According to B3LYP, rhombohedral BeWN₂ (beryllium tungsten nitride) in R3m has a net moment of 0.00 μB per atom.